crystal  system  theory  remark  result
gaseous CoI(CO)  name: carbonyliodocobalt  ωB97M-V//ωB97X-D3(BJ)  spin-contaminated  Co 3d share of the extra electron's orbital in the relaxed anion 66 %; Co 4s share of the extra electron's orbital in the relaxed anion 31 %; root-mean-square radius of the extra electron's orbital in the relaxed anion 1.3 Å
gaseous CoI2  name: cobalt diiodide  ωB97M-V//ωB97X-D3(BJ)  -  Co 3d share of the extra electron's orbital in the relaxed anion 94 %; I 5p share of the extra electron's orbital in the relaxed anion 5 %; root-mean-square radius of the extra electron's orbital in the relaxed anion 1.0 Å
gaseous CoF2  name: cobalt difluoride  ωB97M-V//ωB97X-D3(BJ)  -  Co 3d share of the extra electron's orbital in the relaxed anion 51 %; Co 4s share of the extra electron's orbital in the relaxed anion 47 %; root-mean-square radius of the extra electron's orbital in the relaxed anion 1.5 Å